Computed values

Compound & System & Theory & Remark & Vibrational frequency in the harmonic approximation [cm⁻¹] & Harmonic wavenumber with deuterium substituted for hydrogen [cm⁻¹] \\
\hline
hydroxylated α-cristobalite SiO$_{2}$(101) (single silanols, 4.9 OH/nm²) & band of the Si-O stretch of OH bonded to Si (the lower in wavenumber of 2 such; one mode per cell) at the reacting site after the step O-H* + SiMe2(NMe2)2 → O-SiMe(NMe2)2* + CH4, 1.6 nm² cell & r2SCAN+rVV10 & such values missed their lab check in r2SCAN+rVV10; the product may have lower forms & 910 & 911 \\